DFT results

formula & case & method & shortest Pd-Cu distance from the solute [angstrom] & Bader charge of the Pd solute [e] & atomic volume of the Pd solute (Voronoi) [Å3] \\
\hline
Pd at the Σ17 (410)[001] symmetric tilt grain boundary in fcc Cu & most stable site, one solute atom per 0.79 nm² & r2SCAN meta-GGA & 2.63 & -0.27 & 14.8 \\